[r2SCAN+SOC] IrPtCu2Al4 (Cmm2, no. 35): mean atomic volume = 13.5 Å^3/atom
[r2SCAN] CaNi3In2 (P6/mmm): calculated Eg = 0.00 eV